TiF4 adsorbed on Si-terminated C54-TiSi2(111) precovered with 17.6 H per nm² (1.36 nm² cell) was studied in rev-vdW-DF2 (remark: the surface itself rearranges; the layer has a lower arrangement that the search missed; the search may have missed a lower arrangement of the layer; may include a further rebuilding of the surface), where its titanium–fluorine bond length in the adsorbate equals 1.76 Å.